## Fe3Co4NiB4 in Cm, Mn substituting for Fe (next to 4 B, 5 Co, 3 Fe and 3 Ni), 1 in 9
PBEsol results
substitution energy: -0.07 eV

## PdSnS4 in C2/m, Br substituting for S (next to 1 Pd and 2 Sn), 1 in 36
rVV10 results
total spin magnetic moment of the cell: 1 μ_B
maximum atom-resolved spin moment: 0.331 μ_B